First-principles data

We ran RPBE on F₂ on NH-terminated TiN(111), with 1 ML NH in the next-layer N sites (coverage 1.08 per nm², reacted: split into 2 × F (on Ti), 1 F-F bond opened) (remark: an idealized termination) and found that its shortest bond length between an F atom of the adsorbate and an Ti atom of the surface is 1.86 angstrom.
We ran optB88-vdW on CF₃ on bare C54-phase TiSi₂(001) (molecularly adsorbed at 0.64 per nm²) (remark: the thin slab distorts; the surface is metastable, as it has a lower form) and found that its shortest bond length between an F atom of the adsorbate and an Ti atom of the surface is 2.26 angstrom.
When CHF₃ on clean Ti(0001) (molecularly adsorbed at 0.84 per nm²) is calculated with rev-vdW-DF2 (remark: the program warned about an electronic state), the shortest bond length between an F atom of the adsorbate and an Ti atom of the surface is 2.25 angstrom.